With r²SCAN+rVV10, we obtain for HfSiO4(110) covered by NaF(100) an ideal work of separation (W_sep) of 0.431 J/m^2, a closest atomic contact across the interface of 2.00 angstrom and an interface dipole potential step ΔV of -1.20 eV.

Calculations on Fm-3m KI(100) on Pnma SrGd2O4(001) with r²SCAN+rVV10 yield an ideal work of separation (W_sep) of 0.441 J/m^2, a closest atomic contact across the interface of 2.72 angstrom and an interface dipole potential step ΔV of -0.0691 eV.

Calculations on AlB2-type YSi2(10-10) covered by ZrIr3(100) with r²SCAN+rVV10 yield an ideal work of separation (W_sep) of 6.76 J/m^2, a closest atomic contact across the interface of 2.34 angstrom and a V_CPD of 0.595 eV.

With r²SCAN+rVV10, we obtain for AlP(110) covered by NaCl(100), fit 2 an ideal work of separation (W_sep) of 0.257 J/m^2, a closest atomic contact across the interface of 2.37 angstrom and an interface dipole potential step ΔV of -1.47 eV.

Calculations on As2Te3(100) covered by NaBr(100) with r²SCAN+rVV10 yield an ideal work of separation (W_sep) of 0.182 J/m^2, a closest atomic contact across the interface of 3.23 angstrom and an interface dipole potential step ΔV of -0.0440 eV.

Calculations on P6/mmm TiB2(10-11) on P63/mmc Ti(0001) with r²SCAN+rVV10 yield an ideal work of separation (W_sep) of 5.00 J/m^2, a closest atomic contact across the interface of 2.27 angstrom and a V_CPD of -0.0543 eV.

Calculations on SrBr2(001) covered by Cu2WS4(001) with r²SCAN+rVV10 yield an ideal work of separation (W_sep) of 0.226 J/m^2, a closest atomic contact across the interface of 3.22 angstrom and an interface dipole potential step ΔV of -0.258 eV.

With r²SCAN+rVV10, we obtain for Ni3P(110) covered by Sr2Nb5O9(001) an ideal work of separation (W_sep) of 1.56 J/m^2, a closest atomic contact across the interface of 2.03 angstrom and a V_CPD of -1.69 eV.